Calculated properties

OH⁻-induced rupture of the Si–C bond of Si(CH₂SiH₃)₂F-CH₂SiH₃ (a molecular model of SiC or SiCO) in aqueous media, microsolvated by 3 extra waters, 1 mol/L etchant, associative route | PBE0-D3(BJ)/SMD//B3LYP-D4 (remark: this method missed its lab check) | ΔGRC relative to isolated reactants (T = 25 °C) 34.7 kJ mol⁻¹ | Gibbs free energy of the first transition state (Si-O bond formation) relative to the separated reactants at 25 °C 53.9 kJ mol⁻¹ | ΔGIM relative to the sum of the isolated reactants (adduct intermediate, T = 25 °C) 23.9 kJ mol⁻¹ | Gibbs energy at 25 °C of the second transition state, where the Si–C bond is cleaved and hydrogen is transferred, referenced to infinitely separated reactants 108.6 kJ mol⁻¹ | Gibbs free energy of the product complex relative to the separated reactants at 25 °C -81.1 kJ mol⁻¹
the aqueous cleavage of the B-O bond of B(OH)F-OSi(OH)3 (a cluster model of borosilicate glass) by OH⁻, 3 further explicit waters, etchant at 1 mol/L, associative path | LC-ωPBE-D3(BJ)/SMD//B3LYP-D4 (remark: this method missed its lab check) | ΔGRC relative to isolated reactants (T = 25 °C) -27.3 kJ mol⁻¹ | free energy of TS1 (B–O formation with H transfer) relative to the isolated reactants at 25 °C -7.6 kJ mol⁻¹ | ΔGIM relative to the sum of the isolated reactants (adduct intermediate, T = 25 °C) -68.0 kJ mol⁻¹ | Gibbs free energy change ΔG on going from the separated reactants to the second TS (B–O scission) at 25 °C 1.0 kJ mol⁻¹ | Gibbs free energy of the product complex relative to the separated reactants at 25 °C -58.2 kJ mol⁻¹
aqueous-phase scission of the silicon–oxygen bond in SiF₃-OSiH₃ (a molecular model for SiO₂) by H₃PO₄, microsolvated by 3 extra waters, 1 mol/L etchant, associative route | PBE0-D3(BJ)/SMD//B3LYP-D4 (remark: this method missed its lab check) | ΔGRC relative to isolated reactants (T = 25 °C) 27.6 kJ mol⁻¹ | ΔG for forming the first intermediate, an adduct, from the separate reactants at 25 °C 16.1 kJ mol⁻¹ | ΔG(separated reactants → transition state 2) for forming the Si–O bond at 25 °C 28.9 kJ mol⁻¹ | ΔG(IM2) relative to isolated reactants (adduct, T = 25 °C) 19.2 kJ mol⁻¹ | Gibbs free energy of the third intermediate (adduct) relative to the separated reactants at 25 °C 25.6 kJ mol⁻¹ | G(TS4) − G(separated reactants) for Si–O cleavage with H transfer at 25 °C 52.0 kJ mol⁻¹
breaking of the Si-O bond in a cluster model of SiO₂, SiF₃-OSi(OSiH₃)₃, on reaction with F⁻ in the aqueous phase, microsolvated by 3 extra waters, 1 mol/L etchant, associative route | LC-ωPBE-D3(BJ)/SMD//B3LYP-D4 (remark: this method missed its lab check) | ΔGRC relative to isolated reactants (T = 25 °C) 41.6 kJ mol⁻¹ | ΔG for forming the first intermediate, an adduct, from the separate reactants at 25 °C -31.1 kJ mol⁻¹ | ΔG(separated reactants → transition state 2) for forming the Si–O bond at 25 °C -13.4 kJ mol⁻¹ | ΔG(IM2) relative to isolated reactants (adduct, T = 25 °C) -34.4 kJ mol⁻¹ | free energy of the third transition state (3 hydrogen transfers) relative to the isolated reactants at 25 °C 1.3 kJ mol⁻¹ | Gibbs free energy of the third intermediate (adduct) relative to the separated reactants at 25 °C -4.8 kJ mol⁻¹
aqueous W-O scission with HF₂⁻ as the etching species (WO₂(OH)-OWO₂OH cluster for WO₃), 3 additional explicit water molecules, 1 M etchant, pathway in which the metal first binds the incoming group | PBE0-D3(BJ)/SMD//B3LYP-D4 (remark: this method missed its lab check; includes the metal's uptake of water; the metal may hold too few waters; forms with a further bridge, which can be much lower, were left out) | ΔGRC relative to isolated reactants (T = 25 °C) -37.3 kJ mol⁻¹ | Gibbs free energy of the first intermediate (bond intact, new non-water ligand on the metal) relative to the separated reactants at 25 °C -49.1 kJ mol⁻¹ | free energy of the W–F bond-forming/H-transfer transition state TS2 at 25 °C relative to the reactants at infinite separation -34.5 kJ mol⁻¹ | ΔG(IM2) relative to isolated reactants (bond unbroken, new metal-bound group other than H₂O, T = 25 °C) -75.4 kJ mol⁻¹ | Gibbs free energy of the product complex relative to the separated reactants at 25 °C -45.2 kJ mol⁻¹
the aqueous cleavage of the Si-O bond of SiH2(SiH3)-OH (a cluster model of silicon) by H3PO4, 3 further explicit waters, etchant at 1 mol/L, associative path | r2SCAN-D4/SMD//B3LYP-D4 (remark: this method missed its lab check) | ΔGRC relative to isolated reactants (T = 25 °C) 11.5 kJ mol⁻¹ | free energy of TS1 (Si–O formation with H transfer) relative to the isolated reactants at 25 °C 49.6 kJ mol⁻¹ | Gibbs free energy of the product complex relative to the separated reactants at 25 °C 3.1 kJ mol⁻¹
HF₂⁻-mediated Si–N bond breaking in the SiH(OH)₂-NHSiH₃ cluster model of silicon nitride in water, microsolvated by 3 extra waters, 1 mol/L etchant, associative route | DLPNO-CCSD(T)/CBS//B3LYP-D4 plus ωB97M-V/SMD solvation (remark: this method missed its lab check) | ΔGRC relative to isolated reactants (T = 25 °C) 17.0 kJ mol⁻¹ | Gibbs free energy of the first transition state (Si-F bond formation) relative to the separated reactants at 25 °C 51.4 kJ mol⁻¹ | ΔG for forming the first intermediate, an adduct, from the separate reactants at 25 °C 34.2 kJ mol⁻¹ | relative Gibbs energy of TS2 (2 H transfers, 25 °C, separated reactants = 0) 65.4 kJ mol⁻¹ | ΔG(IM2) relative to isolated reactants (adduct, T = 25 °C) -0.2 kJ mol⁻¹ | Gibbs free energy of the product complex relative to the separated reactants at 25 °C -21.0 kJ mol⁻¹
Si(OSiH₃)₃-GeH₃ + HF₂⁻(aq) (Si–Ge cleavage, cluster model of SiGe under native oxide), microsolvated by 3 extra waters, 1 mol/L etchant, associative route | LC-ωPBE-D3(BJ)/SMD//B3LYP-D4 (remark: this method missed its lab check) | ΔGRC relative to isolated reactants (T = 25 °C) 38.6 kJ mol⁻¹ | Gibbs free energy of the first transition state (Si-F bond formation) relative to the separated reactants at 25 °C 54.1 kJ mol⁻¹ | ΔG for forming the first intermediate, an adduct, from the separate reactants at 25 °C 40.8 kJ mol⁻¹ | Gibbs free energy change ΔG on going from the separated reactants to the second TS (Si–Ge scission) at 25 °C 79.2 kJ mol⁻¹ | second-intermediate free energy referenced to the free reactants (bond broken, entering group bonded to the centre, 25 °C) 49.0 kJ mol⁻¹ | free energy of the third transition state (2 hydrogen transfers) relative to the isolated reactants at 25 °C 57.1 kJ mol⁻¹
rupture of the silicon–carbon bond of the low-k organosilicate model compound Si(OSiH₃)(OH)₂-CH₃ by the HF₂⁻ anion in an aqueous medium, microsolvated by 3 extra waters, 1 mol/L etchant, associative route | LC-ωPBE-D3(BJ)/SMD//B3LYP-D4 (remark: this method missed its lab check) | ΔGRC relative to isolated reactants (T = 25 °C) 18.1 kJ mol⁻¹ | free energy of TS1 (Si–F formation with H transfer) relative to the isolated reactants at 25 °C 100.8 kJ mol⁻¹ | ΔGIM relative to the sum of the isolated reactants (adduct intermediate, T = 25 °C) 53.1 kJ mol⁻¹ | Gibbs energy at 25 °C of the second transition state, where the Si–C bond is cleaved and hydrogen is transferred, referenced to infinitely separated reactants 159.6 kJ mol⁻¹ | Gibbs free energy of the product complex relative to the separated reactants at 25 °C -77.5 kJ mol⁻¹
aqueous-phase scission of the silicon–germanium bond in Si(GeH₃)(OH)₂-GeH₃ (a molecular model for SiGe) by HCl, adduct-free direct pathway, 1 M etchant as a preformed complex, 3 added explicit waters | ωB97M-V/SMD//B3LYP-D4 (remark: this method missed its lab check) | ΔGRC relative to isolated reactants (T = 25 °C) 13.7 kJ mol⁻¹ | relative Gibbs free energy of TS1 (Si-Cl bond making, Si-Ge bond breaking, 25 °C, separated reactants = 0) 94.9 kJ mol⁻¹ | free energy at 25 °C of the bond-cleaved intermediate with a new group on the centre, relative to the isolated reactants 75.3 kJ mol⁻¹ | relative Gibbs energy of TS2 (2 H transfers, 25 °C, separated reactants = 0) 79.3 kJ mol⁻¹ | Gibbs free energy of the product complex relative to the separated reactants at 25 °C -59.8 kJ mol⁻¹
aqueous-phase hydrolysis of the Si-O linkage by water in the Si(OH)₃-OSiH₃ cluster representing SiO₂, 1 further explicit water, in pure water, associative path | DLPNO-CCSD(T)/CBS//B3LYP-D4 plus ωB97M-V/SMD solvation (remark: this method missed its lab check) | ΔGRC relative to isolated reactants (T = 25 °C) 16.7 kJ mol⁻¹ | Gibbs free energy of the first transition state (Si-O bond formation) relative to the separated reactants at 25 °C 104.4 kJ mol⁻¹ | ΔGIM relative to the sum of the isolated reactants (adduct intermediate, T = 25 °C) 96.5 kJ mol⁻¹ | ΔG(TS2, Si–O cleavage + 2 H transfers) vs. separated reactants at 25 °C 121.7 kJ mol⁻¹ | Gibbs free energy of the product complex relative to the separated reactants at 25 °C 33.5 kJ mol⁻¹
H₃PO₄-facilitated water attack on cluster-modeled SiCN (Si(CH₃)(NH₂)₂-NHSiH₃) with Si-N bond rupture in an aqueous medium, microsolvated by 3 extra waters, 1 mol/L etchant, associative route | LC-ωPBE-D3(BJ)/SMD//B3LYP-D4 (remark: this method missed its lab check) | ΔGRC relative to isolated reactants (T = 25 °C) -22.6 kJ mol⁻¹ | Gibbs free energy of the first transition state (Si-O bond formation) relative to the separated reactants at 25 °C 12.9 kJ mol⁻¹ | ΔG for forming the first intermediate, an adduct, from the separate reactants at 25 °C -16.4 kJ mol⁻¹ | relative Gibbs energy of TS2 (2 H transfers, 25 °C, separated reactants = 0) -12.7 kJ mol⁻¹ | ΔG(IM2) relative to isolated reactants (adduct, T = 25 °C) -62.5 kJ mol⁻¹ | Gibbs energy ΔG of transition state 3 (hydrogen transfer step) with respect to infinitely separated reactants at 25 °C -26.8 kJ mol⁻¹
Si–N bond cleavage in the silicon nitride cluster model Si(NHSiH₃)₂F-NHSiH₃ by HF with acetic acid in aqueous solution, extra explicit H2O: 3, etchant: 1 mol/L, preassociated, mechanism: associative | ωB97M-V/C-PCM//B3LYP-D4 (remark: this method missed its lab check) | ΔGRC relative to isolated reactants (T = 25 °C) 41.9 kJ mol⁻¹ | Gibbs free energy of the first transition state (Si-F bond formation) relative to the separated reactants at 25 °C 58.7 kJ mol⁻¹ | ΔG for forming the first intermediate, an adduct, from the separate reactants at 25 °C 34.7 kJ mol⁻¹ | ΔG(IM2) relative to isolated reactants (adduct, T = 25 °C) -7.3 kJ mol⁻¹ | Gibbs free energy of the third intermediate (adduct) relative to the separated reactants at 25 °C -0.9 kJ mol⁻¹ | ΔG(separated reactants → Si-N cleavage TS3) at 25 °C 13.7 kJ mol⁻¹
aqueous-phase scission of the gallium–oxygen bond in GaF₂(H₂O)-OGa(OH)₂(H₂O) (a molecular model for Ga₂O₃) by HCl, 3 extra explicit H2O, [preassociated etchant] = 1 M, via initial coordination of the entering group to the metal | LC-ωPBE-D3(BJ)/SMD//B3LYP-D4 (remark: this method missed its lab check; includes the metal's uptake of water; the metal may hold too few waters; forms with a further bridge, which can be much lower, were left out) | ΔGRC relative to isolated reactants (T = 25 °C) -38.7 kJ mol⁻¹ | Gibbs free energy of the first transition state (Ga-Cl bond formation) relative to the separated reactants at 25 °C 1.7 kJ mol⁻¹ | Gibbs free energy change from the separated reactants to the bond-intact intermediate bearing a new non-water ligand on the metal center at 25 °C -45.8 kJ mol⁻¹ | Gibbs free energy change ΔG on going from the separated reactants to the second TS (Ga–O scission) at 25 °C -8.9 kJ mol⁻¹ | Gibbs free energy of the product complex relative to the separated reactants at 25 °C -27.0 kJ mol⁻¹
the aqueous cleavage of the Si-C bond of Si(OH)3-CH3 (a cluster model of a low-k organosilicate) by HF2⁻, 3 further explicit waters, etchant at 1 mol/L, associative path | ωB97M-V/C-PCM//B3LYP-D4 (remark: this method missed its lab check) | ΔGRC relative to isolated reactants (T = 25 °C) 8.5 kJ mol⁻¹ | Gibbs free energy of the first transition state (Si-F bond formation) relative to the separated reactants at 25 °C 65.6 kJ mol⁻¹ | ΔGIM relative to the sum of the isolated reactants (adduct intermediate, T = 25 °C) 43.6 kJ mol⁻¹ | Gibbs energy at 25 °C of the second transition state, where the Si–C bond is cleaved and hydrogen is transferred, referenced to infinitely separated reactants 158.1 kJ mol⁻¹ | Gibbs free energy of the product complex relative to the separated reactants at 25 °C -96.6 kJ mol⁻¹
the aqueous cleavage of the Si-Ge bond of SiH2(GeH3)-GeH3 (a cluster model of SiGe) by water (helped by F⁻), 3 further explicit waters, etchant at 1 mol/L, direct path with no adduct | r2SCAN-D4/SMD//B3LYP-D4 (remark: this method missed its lab check) | ΔGRC relative to isolated reactants (T = 25 °C) 29.5 kJ mol⁻¹ | free energy at 25 °C of the bond-cleaved intermediate with a new group on the centre, relative to the isolated reactants 67.4 kJ mol⁻¹ | free energy of the hydrogen-transfer transition state TS2 with respect to the isolated reactants at 25 °C 71.1 kJ mol⁻¹ | Gibbs free energy of the product complex relative to the separated reactants at 25 °C -28.8 kJ mol⁻¹
the aqueous oxidation of the Si-Si bond of Si(SiH3)2(OH)-SiH3 (a cluster model of silicon) by H2O2, 3 further explicit waters, etchant at 1 mol/L, multistep oxidation | r2SCAN-D4/SMD//B3LYP-D4 (remark: this method missed its lab check) | ΔGRC relative to isolated reactants (T = 25 °C) 16.7 kJ mol⁻¹ | ΔGIM relative to the sum of the isolated reactants (adduct intermediate, T = 25 °C) 67.1 kJ mol⁻¹ | ΔG(isolated reactants → TS2) at 25 °C (Si-O formation, Si-Si and O-O cleavage and 3 H transfers in TS2) 62.7 kJ mol⁻¹ | Gibbs free energy of the product complex relative to the separated reactants at 25 °C -489.4 kJ mol⁻¹
Ge-N bond-breaking reaction in wet etching of an oxidized germanium nitride surface (modeled as the cluster Ge(OH)₃-NHGe(OH)₃) by aqueous HF, microsolvated by 3 extra waters, 1 mol/L etchant, associative route | ωB97M-V/SMD//B3LYP-D4 (remark: this method missed its lab check) | ΔGRC relative to isolated reactants (T = 25 °C) 20.3 kJ mol⁻¹ | free energy of TS1 (Ge–F formation with H transfer) relative to the isolated reactants at 25 °C 25.3 kJ mol⁻¹ | ΔG for forming the first intermediate, an adduct, from the separate reactants at 25 °C 15.7 kJ mol⁻¹ | free energy of the hydrogen-transfer transition state TS2 with respect to the isolated reactants at 25 °C 23.6 kJ mol⁻¹ | ΔG(IM2) relative to isolated reactants (adduct, T = 25 °C) -20.2 kJ mol⁻¹ | ΔG(separated reactants → Ge-N cleavage TS3) at 25 °C 1.0 kJ mol⁻¹
Si–N scission reaction between F⁻ and a water-solvated silicon nitride cluster (Si(NH₂)(OH)₂-NHSiH₃), microsolvated by 3 extra waters, 1 mol/L etchant, associative route | DLPNO-CCSD(T)/CBS//B3LYP-D4 plus ωB97M-V/SMD solvation (remark: this method missed its lab check) | ΔGRC relative to isolated reactants (T = 25 °C) 25.9 kJ mol⁻¹ | Gibbs free energy of the first transition state (Si-F bond formation) relative to the separated reactants at 25 °C 47.6 kJ mol⁻¹ | ΔG for forming the first intermediate, an adduct, from the separate reactants at 25 °C 35.1 kJ mol⁻¹ | free energy of the hydrogen-transfer transition state TS2 with respect to the isolated reactants at 25 °C 72.7 kJ mol⁻¹ | ΔG(IM2) relative to isolated reactants (adduct, T = 25 °C) 61.9 kJ mol⁻¹ | Gibbs energy ΔG of transition state 3 (hydrogen transfer step) with respect to infinitely separated reactants at 25 °C 69.9 kJ mol⁻¹
Nb-N bond-breaking reaction in wet etching of an oxidized niobium nitride surface (modeled as the cluster NbO(OH)₂-NHNbO(OH)₂) by aqueous HF, 3 additional explicit water molecules, 1 M etchant, pathway in which the metal first binds the incoming group | LC-ωPBE-D3(BJ)/SMD//B3LYP-D4 (remark: this method missed its lab check; includes the metal's uptake of water; the metal may hold too few waters; forms with a further bridge, which can be much lower, were left out) | ΔGRC relative to isolated reactants (T = 25 °C) -44.1 kJ mol⁻¹ | Gibbs free energy change from the separated reactants to the bond-intact intermediate bearing a new non-water ligand on the metal center at 25 °C -100.1 kJ mol⁻¹ | Gibbs free energy of TS2 (Nb–N bond cleavage with H transfer) relative to the separated reactants at 25 °C -56.5 kJ mol⁻¹ | Gibbs free energy of the product complex relative to the separated reactants at 25 °C -131.8 kJ mol⁻¹
aqueous cleavage of the Si-O bond of SiF2-O in the ring SiF2O(SiH2O)3 (a cluster model of SiO2) by water (helped by H3PO4), microsolvated by 3 extra waters, 1 mol/L etchant, associative route | LC-ωPBE-D3(BJ)/SMD//B3LYP-D4 (remark: this method missed its lab check) | ΔGRC relative to isolated reactants (T = 25 °C) 19.5 kJ mol⁻¹ | Gibbs free energy of the first transition state (Si-O bond formation) relative to the separated reactants at 25 °C 46.0 kJ mol⁻¹ | ΔG for forming the first intermediate, an adduct, from the separate reactants at 25 °C 27.4 kJ mol⁻¹ | relative Gibbs energy of TS2 (2 H transfers, 25 °C, separated reactants = 0) 38.9 kJ mol⁻¹ | ΔG(IM2) relative to isolated reactants (adduct, T = 25 °C) 29.6 kJ mol⁻¹ | G(TS3) − G(separated reactants) at 25 °C for Si–O bond breaking with 2 H transfers 47.8 kJ mol⁻¹
the aqueous cleavage of the Ge-H bond of GeH(SiH3)F-H (a cluster model of SiGe) by HF2⁻, 3 further explicit waters, etchant at 1 mol/L, associative path | ωB97M-V/C-PCM//B3LYP-D4 (remark: this method missed its lab check) | ΔGRC relative to isolated reactants (T = 25 °C) 15.2 kJ mol⁻¹ | ΔGIM relative to the sum of the isolated reactants (adduct intermediate, T = 25 °C) 14.7 kJ mol⁻¹ | G_rel of the second TS (Ge–H bond rupture with H transfer, 25 °C, zero at the isolated reactants) 119.7 kJ mol⁻¹ | Gibbs free energy of the product complex relative to the separated reactants at 25 °C -8.8 kJ mol⁻¹
Ti–O bond cleavage in Ti(OH)₂F-OTi(OH)₃ (a cluster model of TiO₂) by HF together with H₃O⁺ in aqueous solution, 3 extra explicit H2O, [preassociated etchant] = 1 M, via initial coordination of the entering group to the metal | LC-ωPBE-D3(BJ)/SMD//B3LYP-D4 (remark: this method missed its lab check; includes the metal's uptake of water; the metal may hold too few waters; forms with a further bridge, which can be much lower, were left out) | ΔGRC relative to isolated reactants (T = 25 °C) -0.3 kJ mol⁻¹ | Gibbs free energy of the first intermediate (bond intact, new non-water ligand on the metal) relative to the separated reactants at 25 °C -63.8 kJ mol⁻¹ | free energy of the hydrogen-transfer transition state TS2 with respect to the isolated reactants at 25 °C -29.7 kJ mol⁻¹ | ΔG(IM2) relative to isolated reactants (bond unbroken, new metal-bound group other than H₂O, T = 25 °C) -42.4 kJ mol⁻¹ | ΔG(separated reactants → Ti-O cleavage TS3) at 25 °C -7.7 kJ mol⁻¹ | Gibbs free energy of the product complex relative to the separated reactants at 25 °C -27.1 kJ mol⁻¹
the aqueous cleavage of the In-P bond of In(OH)2(H2O)-PH2 (a cluster model of InP) by HF, no further explicit waters, etchant at 1 mol/L, a path on which the metal first binds the new group | LC-ωPBE-D3(BJ)/SMD//B3LYP-D4 (remark: this method missed its lab check; includes the metal's uptake of water; the metal may hold too few waters) | ΔGRC relative to isolated reactants (T = 25 °C) -29.5 kJ mol⁻¹ | Gibbs energy of the first transition state relative to the separated reactants (2 H transfers, 25 °C) 42.7 kJ/mol | Gibbs energy of the first intermediate relative to the separated reactants (with the bond whole and no new group other than water on the metal, 25 °C) 3.3 kJ/mol | free energy of the In–F bond-forming/H-transfer transition state TS2 at 25 °C relative to the reactants at infinite separation 29.1 kJ mol⁻¹ | ΔG(IM2) relative to isolated reactants (bond unbroken, new metal-bound group other than H₂O, T = 25 °C) -18.6 kJ mol⁻¹ | ΔG(separated reactants → In-P cleavage TS3) at 25 °C 3.6 kJ mol⁻¹
aqueous-phase Hf–O bond scission via O-attack of NH₂OH on the HfO₂ model cluster Hf(OH)₃-OHf(OH)₃, 3 additional explicit water molecules, 1 M etchant, pathway in which the metal first binds the incoming group | r2SCAN-D4/SMD//B3LYP-D4 (remark: this method missed its lab check; includes the metal's uptake of water; the metal may hold too few waters; forms with a further bridge, which can be much lower, were left out) | ΔGRC relative to isolated reactants (T = 25 °C) -92.1 kJ mol⁻¹ | free energy of TS1 (Hf–O formation with H transfer) relative to the isolated reactants at 25 °C -44.9 kJ mol⁻¹ | Gibbs free energy of the first intermediate (bond intact, new non-water ligand on the metal) relative to the separated reactants at 25 °C -84.8 kJ mol⁻¹ | free energy of the hydrogen-transfer transition state TS2 with respect to the isolated reactants at 25 °C -76.6 kJ mol⁻¹ | ΔG(IM2) relative to isolated reactants (bond unbroken, new metal-bound group other than H₂O, T = 25 °C) -88.3 kJ mol⁻¹ | ΔG(separated reactants → Hf-O cleavage TS3) at 25 °C -42.1 kJ mol⁻¹
the aqueous cleavage of the Si-C bond of Si(CH2SiH3)F2-CH2SiH3 (a cluster model of SiC or SiCO) by HF, 3 further explicit waters, etchant at 1 mol/L, associative path | PBE0-D3(BJ)/SMD//B3LYP-D4 (remark: this method missed its lab check) | ΔGRC relative to isolated reactants (T = 25 °C) 31.7 kJ mol⁻¹ | free energy of TS1 (Si–F formation with H transfer) relative to the isolated reactants at 25 °C 46.8 kJ mol⁻¹ | ΔGIM relative to the sum of the isolated reactants (adduct intermediate, T = 25 °C) 45.7 kJ mol⁻¹ | ΔG‡ of TS2 for Si–C cleavage with 2 H transfers at 25 °C, measured from the separated reactants 155.9 kJ mol⁻¹ | Gibbs free energy of the product complex relative to the separated reactants at 25 °C -35.6 kJ mol⁻¹
aqueous HF etch step on SiN_x (cage cluster Si₄(NH)₆, Si-N bond broken at corner SiH-NH, other corners H-passivated), microsolvated by 3 extra waters, 1 mol/L etchant, associative route | LC-ωPBE-D3(BJ)/SMD//B3LYP-D4 (remark: this method missed its lab check) | ΔGRC relative to isolated reactants (T = 25 °C) 5.2 kJ mol⁻¹ | Gibbs free energy of the first transition state (Si-F bond formation) relative to the separated reactants at 25 °C 16.8 kJ mol⁻¹ | ΔGIM relative to the sum of the isolated reactants (adduct intermediate, T = 25 °C) -55.1 kJ mol⁻¹ | Gibbs free energy of the product complex relative to the separated reactants at 25 °C -117.1 kJ mol⁻¹
H₂SO₄-mediated Si–N bond cleavage in the Si(NH₂)₃-NH₂ cluster model of SiN_x in water, extra explicit H2O: 3, etchant: 1 mol/L, preassociated, mechanism: associative | ωB97M-V/SMD//B3LYP-D4 (remark: this method missed its lab check) | ΔGRC relative to isolated reactants (T = 25 °C) -46.7 kJ mol⁻¹ | Gibbs free energy of the first transition state (Si-O bond formation) relative to the separated reactants at 25 °C -35.8 kJ mol⁻¹ | ΔGIM relative to the sum of the isolated reactants (adduct intermediate, T = 25 °C) -105.0 kJ mol⁻¹ | Gibbs free energy change ΔG on going from the separated reactants to the second TS (Si–N scission) at 25 °C -62.5 kJ mol⁻¹ | Gibbs free energy of the product complex relative to the separated reactants at 25 °C -146.9 kJ mol⁻¹
the aqueous cleavage of the Si-N bond of Si(OH)2-NH in the ring Si(OH)2NH(SiH2NH) (a cluster model of silicon nitride) by HF with H3O⁺, 3 further explicit waters, etchant at 1 mol/L, its parts already together, associative path | PBE0-D3(BJ)/SMD//B3LYP-D4 (remark: this method missed its lab check) | ΔGRC relative to isolated reactants (T = 25 °C) -12.7 kJ mol⁻¹ | ΔGIM relative to the sum of the isolated reactants (adduct intermediate, T = 25 °C) -71.0 kJ mol⁻¹ | Gibbs free energy change ΔG on going from the separated reactants to the second TS (Si–N scission) at 25 °C -66.8 kJ mol⁻¹ | Gibbs free energy of the product complex relative to the separated reactants at 25 °C -139.0 kJ mol⁻¹
aqueous-phase scission of the aluminum–nitrogen bond in Al(OH)₂(H₂O)-NHAl(OH)₂(H₂O) (a molecular model for AlN) by H₃PO₄, 3 additional explicit water molecules, 1 M etchant, pathway in which the metal first binds the incoming group | ωB97M-V/C-PCM//B3LYP-D4 (remark: this method missed its lab check; includes the metal's uptake of water; the metal may hold too few waters; forms with a further bridge, which can be much lower, were left out) | ΔGRC relative to isolated reactants (T = 25 °C) -12.7 kJ mol⁻¹ | Gibbs free energy of the first transition state (Al-O bond formation) relative to the separated reactants at 25 °C -9.1 kJ mol⁻¹ | Gibbs free energy change from the separated reactants to the bond-intact intermediate bearing a new non-water ligand on the metal center at 25 °C -64.9 kJ mol⁻¹ | Gibbs free energy change ΔG on going from the separated reactants to the second TS (Al–N scission) at 25 °C -14.6 kJ mol⁻¹ | Gibbs free energy of the product complex relative to the separated reactants at 25 °C -93.3 kJ mol⁻¹
reaction of HF₂⁻ with Ge(GeH₃)F₂-H (a germanium cluster model) in water that breaks the Ge–H bond, microsolvated by 3 extra waters, 1 mol/L etchant, associative route | ωB97M-V/SMD//B3LYP-D4 (remark: this method missed its lab check) | ΔGRC relative to isolated reactants (T = 25 °C) 19.5 kJ mol⁻¹ | ΔG for forming the first intermediate, an adduct, from the separate reactants at 25 °C 10.4 kJ mol⁻¹ | ΔG(IM2) relative to isolated reactants (adduct, T = 25 °C) 62.1 kJ mol⁻¹ | Gibbs energy of the third transition state relative to the separated reactants (Ge-H breaks and H transfer, 25 °C) 108.4 kJ/mol | Gibbs free energy of the product complex relative to the separated reactants at 25 °C -33.0 kJ mol⁻¹
Si-O scission by F⁻ (aqueous, HSQ cluster model SiH₃-OSiH₃), microsolvated by 3 extra waters, 1 mol/L etchant, associative route | PBE0-D3(BJ)/SMD//B3LYP-D4 (remark: this method missed its lab check) | ΔGRC relative to isolated reactants (T = 25 °C) 38.7 kJ mol⁻¹ | ΔGIM relative to the sum of the isolated reactants (adduct intermediate, T = 25 °C) 25.3 kJ mol⁻¹ | Gibbs free energy of the product complex relative to the separated reactants at 25 °C 40.4 kJ mol⁻¹